Calculated properties

a single Na adatom on bare InP(110); transition-state theory on rev-vdW-DF2 with r2SCAN+rVV10's prefactor (remark: the same calculation in r2SCAN+rVV10 missed its lab check on barriers); hopping rate per path in the second easiest direction at 25 °C: 490 s⁻¹; hopping rate per path in the second easiest direction at 100 °C: 46000 s⁻¹; hopping rate per path in the second easiest direction at 250 °C: 8.2e+06 s⁻¹; hopping rate per path in the second easiest direction at 400 °C: 1.5e+08 s⁻¹